First-principles data

DFT (r2SCAN) gives the (110) surface of nickel palladium silicide (NiPdSi₂) (Pmc2₁) (remark: on (110), nearest to Si) a kinetic barrier to dissociation of surface-bound H₂S with the r2SCAN meta-GGA of 0.05 eV and a transition-state (TS) energy for H₂S splitting at the r2SCAN level of -0.358 eV.

DFT (r2SCAN) gives the (114) surface of platinum copper silicide (Pt₄Cu₃Si) (I4/mmm) (remark: on (114), next to Pt) a kinetic barrier to dissociation of surface-bound H₂S with the r2SCAN meta-GGA of 0.09 eV and a transition-state (TS) energy for H₂S splitting at the r2SCAN level of -0.7 eV.

DFT (r2SCAN) predicts that the (102) surface of platinum germanide (Pt₃Ge₂) (Pnma) (remark: on (102), S next to Ge, H to Pt) has a kinetic barrier to dissociation of surface-bound H₂S with the r2SCAN meta-GGA of 0.08 eV, a r²SCAN co-adsorption energy of adjacent H₂S fragments of -0.84 eV and a transition-state (TS) energy for H₂S splitting at the r2SCAN level of -0.322 eV.

DFT (r2SCAN) predicts that the (110) surface of Th3Ni3Sn4 (I-43d) (remark: on (110), S next to Th, H to Ni and Th) has a kinetic barrier to dissociation of surface-bound H₂S with the r2SCAN meta-GGA of 0.24 eV and a transition-state (TS) energy for H₂S splitting at the r2SCAN level of -0.575 eV.

DFT (r2SCAN) gives the (100) surface of lanthanum platinum gallium silicide (La₂Pt₃GaSi₄) (P4̄m2) (remark: on the LaPtGaSi2 side of (100), next to La) a kinetic barrier to dissociation of surface-bound H₂S with the r2SCAN meta-GGA of 0.12 eV and a transition-state (TS) energy for H₂S splitting at the r2SCAN level of -0.429 eV.

DFT (r2SCAN) predicts that the (101̄0) surface of Ni-In compound Ni₃In (P6₃/mmc) (remark: on (10−10), next to Ni) has a kinetic barrier to dissociation of surface-bound H₂S with the r2SCAN meta-GGA of 0.19 eV and a transition-state (TS) energy for H₂S splitting at the r2SCAN level of -0.437 eV.

DFT (r2SCAN) predicts that the (11̄1) surface of palladium germanide (Pd₄Ge) (P1̄) (remark: on (1−11), next to Pd) has a kinetic barrier to dissociation of surface-bound H₂S with the r2SCAN meta-GGA of 0.15 eV, a r²SCAN co-adsorption energy of adjacent H₂S fragments of -1.31 eV and a transition-state (TS) energy for H₂S splitting at the r2SCAN level of -0.628 eV.

DFT (r2SCAN) predicts that the (001) surface of Tb5Pd2Bi (I4/mcm) (remark: on the Bi side of (001), S next to Tb, H to Bi and Tb) has a kinetic barrier to dissociation of surface-bound H₂S with the r2SCAN meta-GGA of 0.12 eV and a transition-state (TS) energy for H₂S splitting at the r2SCAN level of -0.713 eV.